2H-tin disulfide ((0001) in-plane biaxial strain of +3%) was studied in PBE+D3(BJ), where its strain along the (0001) plane normal equals -3.064 %.